First-principles data

When a Cl atom (bonded to Al of the surface) of the adsorbed product of the step MoCl4* → MoCl3* + Cl* (earlier: MoCl5 dissociates at its bond to Cl) on clean Al(111) surface (coverage 0.91 per nm²) is calculated with RPBE ΔSCF on r²SCAN+rVV10 geometries (remark: not checked against measurements; the product may have lower forms), the ΔBE(Cl 2p3/2) vs. Cl bonded to H in HCl(g) (adsorbate-free surface work function Φ added) is -4.91 eV.

We ran PBEsol ΔSCF on r²SCAN+rVV10 geometries on a Cl atom (in Cl2HMoO2; bonded to Mo; one of 2 alike) of reacted MoO2Cl2 (split into Cl2MoO (on H and Si) and O (on Si)) on Si(111), with one H on each top Si atom (coverage 0.87 per nm²) (remark: not checked against measurements; other products may be lower) and found that its Cl 2p3/2 CLS vs. Mo-bonded Cl in gas-phase MoO2Cl2 is -4.22 eV.